Computed values

[WC] cubic InAl2Sn (Fm-3m, cubic): formation energy = 0.16 eV per atom
[DFT-PBEsol] tetragonal Cu2GaAlTe4 (I-4, tetragonal): formation energy = -0.26 eV per atom
[DFT-HSE06] CaF2 (P42/mnm) (remark: doubtful: it includes the strain energy of another functional's geometry): formation energy = -4.03 eV per atom; vs observed: CaF2 (fluorite, Fm-3m): formation enthalpy = -1219.6 kJ/mol (298.15 K)
[DFT-PBEsol] tetragonal ZnSc3Ru2 (P4/mmm, tetragonal): formation energy = -0.52 eV per atom
[PET-OMat-S (machine-learned potential)] tetragonal Al2LaInSi (I4mm, tetragonal) (remark: doubtful: it relaxed to a cell whose proportions differ from the given one's by over 8%): formation energy = -0.29 eV per atom
[PET-MAD-S 1.6 (machine-learned potential)] orthorhombic CaSn4S5 (Immm, orthorhombic): formation energy = -0.82 eV per atom
[DFT-r2SCAN] SrAu3 (R-3m): formation energy = -0.58 eV per atom
[OFR2] orthorhombic V5Ge (Cmmm, orthorhombic) (remark: doubtful: it includes the strain energy of another functional's geometry): formation energy = -0.20 eV per atom
[DFT-PBEsol] trigonal Ba3HfTi2O9 (P-3m1, trigonal): formation energy = -3.29 eV per atom
[SevenNet-0+D3(BJ) (machine-learned potential)] cubic LaNbO4 (F-43m, cubic): formation energy = -2.79 eV per atom
[DFT-HSE06] trigonal Al4PAsSb2 (P3m1, trigonal): formation energy = -0.41 eV per atom
[DFT-r2SCAN] orthorhombic Ag2HgGeSe2Te2 (Fmm2, orthorhombic): formation energy = -0.18 eV per atom
[DFT (LDA)] MnPd2Sn (Fm-3m): formation energy = -0.28 eV per atom
[r2SCAN+D4] monoclinic InSbSeTe2 (C2/m, monoclinic): formation energy = -0.35 eV per atom
[DFT-r2SCAN] PbPtO4 (I41md): formation energy = -0.77 eV per atom
[DFT-PBEsol] triclinic Zn2Cd2Se2TeS (P1, triclinic): formation energy = -0.57 eV per atom